DFT results

With r2SCAN+U, we obtain for trigonal FO2V (P3_121, no. 152) a formation energy of -2.46 eV atom⁻¹. With HSE06, we obtain for (NH4)6Tl3Mg8RuF27 (R3) (no spin) an atomic volume of 9.0 Å3/atom. Calculations on the (11-20) surface of rhombohedral Ba6Pd5 (R-3, no. 148) with r²SCAN yield a specific surface energy of 0.46 J/m². Calculations on tetragonal Ge2Hf (P4/nmm, no. 129) with r²SCAN yield a magnetization M of 0.00 μ_B/atom. Calculations on orthorhombic Li2MgSe4Sn (Pmn2_1, no. 31) with r2SCAN+rVV10 yield an atomic volume of 25.4 Å3/atom. With r2SCAN+rVV10, we obtain for the (001) surface of orthorhombic BrGe4SiY3 (Pmmn, no. 59) a workfunction of 3.32 eV. With r²SCAN, we obtain for triclinic Al9Ba3CsMg7N16 (P1, no. 1) an incompressibility of 132 GPa. Calculations on Y8Bi5Ge3Te24 (Cm) with r2SCAN+rVV10 yield an atomic volume of 33.5 Å3/atom.